DFT results

a-HfO₂ slab with 6.7 surface OH per nm², reaction Hf(NMe2)4 → HfC8H24N4(H)* (in which the surface's O-H bond parts, with what it took from the surface in brackets; Hf(NMe2)4 = tetrakis(dimethylamido)hafnium) at a full inhibitor layer of bis(dimethylamino)dimethylsilane (bound by SiMe2(NMe2)2 + H* → SiC4H12N* + C2H7N; 1.7 per nm²), less one molecule per cell,, 1.19 nm² cell, gas at 10 Pa by transition-state theory on r²SCAN+rVV10 (remark: not checked against measurements; one patch of a glass that a learned potential made; other bonds change too; the product can fall back, so it assumes a further step that takes 1 s; with estimated vibrations) -> log10 of the net rate per site in s⁻¹ at 150 °C, ignoring competing reactions 4.1, log10 of the net rate per site in s⁻¹ at 250 °C, ignoring competing reactions 4.1, log10 of the net rate per site in s⁻¹ at 350 °C, ignoring competing reactions 3.3
dissociation of adsorbed cyclo[CH(SiI₃)CHCHCHCH] into adsorbed Cp and SiI₃ on the Si-terminated C49-TiSi₂(021) surface (lattice parameters a < c < b) by harmonic transition-state theory on RPBE//rev-vdW-DF2 (remark: the surface itself rearranges; an adsorbate has partly split) -> log10 of the reverse rate coefficient in s⁻¹ per surface site at 300 °C, for unit coverages of the reacting species 2.4
reaction Pt(CH₃)₂(a) → Pt(CH₂)(CH₃)(a) + H(a) on PtSi(011), Si termination, b < a < c axis convention by RPBE//rev-vdW-DF2 (remark: this method puts whole depositions too far uphill; a pose with a barely broken bond is lower) -> ΔE_r (each adsorbed species calculated separately) 0.09 eV
Mo(110)-(2×1)-O (θ = 1/2, 3-fold hollow sites), O atom (in C2F3O2; bonded to C, and to 3 Mo of the surface) of reacted CF3COOH (split into C2F3O2 (on Mo) and H (on Mo)), coverage 0.89 per nm² by RPBE ΔSCF on r²SCAN+rVV10 geometries (remark: its lab check passed, but had no case like this; other products may be lower) -> oxygen 1s electron binding energy below the Fermi level after calibration against a single experimental peak 532.27 eV
aqueous acid–base equilibrium [CdF₂(H₂O)₄] ⇌ H⁺ + [CdF₂(OH)(H₂O)₃]⁻ by PBE0-D3(BJ)/SMD//B3LYP-D4 with 12 explicit outer waters (remark: the same calculation in ωB97M-V/SMD missed its lab check; the method's mean absolute error on like measurements is 2.2 log units) -> dissociation constant (pKa, 25 °C) 5.8
amorphous SiO2, one triplet O2 molecule, at one cell's bottleneck, in a ring of 8 Si and 8 O atoms, centred 2.06 Å from the nearest atom of the undisturbed glass, closest contact O to O 2.56 Å by r²SCAN on r²SCAN+rVV10 geometries (remark: not checked against measurements; a learned potential made the glass; the search can miss sites where the gas takes an electron or reacts) -> activation energy for permeation, from the gas phase to the top of the easiest path through the glass 0.84 eV, activation energy for diffusion, from the most stable site to the top of the easiest path through the glass 0.97 eV
CO on Se's site in free-standing monolayer 2H-WSe2 by rev-vdW-DF2 (remark: not checked against measurements) -> formation energy when neutral (from graphite, O2 gas and solid Se) 0.67 eV
the gas-phase ligand exchange SiH3N(CH3)2 + SiH2I2 → SiH3I + SiH2IN(CH3)2 by CCSD(T)//ωB97X-D3(BJ) (remark: not checked against measurements) -> ΔH of reaction at 298 K -24.5 kJ/mol
Si₀.₅Ge₀.₅(100)(2×1) surface with one hydrogen atom bonded to each end of every dimer, O atom (in O2; bonded to O, and to Si of the surface; one of 2 alike) of reacted O2 (inserted into a surface Si-Si bond), coverage 0.82 per nm² by r²SCAN ΔSCF on r²SCAN+rVV10 geometries (remark: not checked against measurements; one random arrangement of the alloy; other products may be lower) -> initial-state part of BE(O 1s) − BE(1s of O bonded to 2 H in H₂O gas) 1.50 eV
isolated neutral Be–Nb atom pair, lowest electronic state found, relative to the separate atoms by scalar-relativistic ωB97M-V (remark: not checked against measurements) -> interatomic potential at 1.4 Å 5.722 eV, interatomic potential at 1.5 Å 3.749 eV, interatomic potential at 1.6 Å 2.448 eV, interatomic potential at 1.8 Å 0.670 eV, interatomic potential at 2 Å -0.370 eV, interatomic potential at 2.2 Å -0.687 eV
amorphous InGaZnO₄, O atom (bonded to 3 Ga; 3.66 Å from the defect) at an O vacancy holding one H (charge +1; as H on metal; the missing O was bonded to 1 In, 2 Ga and 1 Zn; nearest metals Ga at 1.8 Å, Zn at 2.1 Å, In at 2.3 Å, Ga at 2.3 Å and Ga at 3.4 Å) by DFT-r2SCAN (remark: such values missed their lab check; a learned potential made the glass) -> C_Q(¹⁷O) 4.93 MHz, quadrupolar asymmetry parameter η_Q 0.50
gaseous SiHF2Cl, name: chlorodifluorosilane by B2GP-PLYP-D3(BJ)//ωB97X-D3(BJ) (remark: the ion is at best metastable) -> adiabatic electron affinity -0.21 eV